Simulation summary

Cd3HgSe4 (Amm2) was studied in HSE06 hybrid DFT, where its E_f equals -0.64 eV/atom.
TiSnBa2O6 (No. 225) was studied in DFT-LDA, where its E_f equals -3.04 eV/atom.
Al4InAsSb3P (No. 8) was studied in r2SCAN+D3(BJ) (remark: doubtful: it includes the strain energy of another functional's geometry), where its E_f equals -0.32 eV/atom.
Within GAM, OsZrAs (No. 189) (remark: doubtful: it includes the strain energy of another functional's geometry) is found to have an E_f of -0.48 eV/atom.
ZnHg2Se3 (P1) was studied in PET-OMat-S+D3(BJ) (machine-learned potential), where its E_f equals -0.27 eV/atom.
Within r2SCAN meta-GGA, HgAg2GeTe3S (No. 1) is found to have an E_f of -0.16 eV/atom.
Ba2CN2Br2 (No. 12) was studied in r2SCAN meta-GGA, where its E_f equals -1.75 eV/atom.
ordered Ta0.5Nb1.5O5 (No. 6) was studied in MACE-MPA-0 (machine-learned potential), where its E_f equals -2.73 eV/atom.
NiMgO3 (No. 62) was studied in r2SCAN meta-GGA, where its E_f equals -1.66 eV/atom.
Within r2SCAN-L, NiHf4Si (No. 124) (remark: doubtful: it includes the strain energy of another functional's geometry) is found to have an E_f of -0.49 eV/atom.
Within vdW-DF2, Zr2Pt2Ga (C2/c) (remark: doubtful: it includes the strain energy of another functional's geometry) is found to have an E_f of -0.78 eV/atom.
Within rMS-RPBEl, ScYGe2 (No. 26) (remark: doubtful: it includes the strain energy of another functional's geometry) is found to have an E_f of -0.88 eV/atom.
Ba4N2HBr (R-3m) was studied in DFT-LDA (remark: doubtful: it includes the strain energy of another functional's geometry), where its E_f equals -1.33 eV/atom.
Within r2SCAN meta-GGA, Ni6Pt5Mn (No. 65) (remark: doubtful) is found to have an E_f of -0.19 eV/atom.
ordered In0.5Ga0.5F3 (No. 148) was studied in PET-MAD-S 1.6 (machine-learned potential), where its E_f equals -2.88 eV/atom.
Lu4Te3S4 (No. 12) was studied in r2SCAN meta-GGA, where its E_f equals -1.88 eV/atom.
SnInS2Br (P21/m) was studied in DFT-LDA (remark: doubtful: it includes the strain energy of another functional's geometry), where its E_f equals -0.71 eV/atom.
Ba8As4SeS (No. 216) was studied in WC (remark: doubtful: it includes the strain energy of another functional's geometry), where its E_f equals -1.27 eV/atom.
Within r2SCAN meta-GGA, Ta2CuO6 (No. 2) (remark: doubtful: it includes the strain energy of another functional's geometry) is found to have an E_f of -2.49 eV/atom.
SnAsTe3 (No. 160) was studied in r2SCAN+rVV10, where its E_f equals -0.09 eV/atom.
HfZr3Nb (P-1) was studied in HSE06 hybrid DFT (remark: doubtful: it includes the strain energy of another functional's geometry), where its E_f equals 0.09 eV/atom.
Ir3Co5RhTi3 (No. 10) was studied in DFT (PBEsol), where its E_f equals -0.48 eV/atom.
ZrTiWTe6 (P312) was studied in DFT-LDA, where its E_f equals -0.49 eV/atom.
Sn5CGe4 (I-4) was studied in DFT (PBEsol), where its E_f equals 0.23 eV/atom.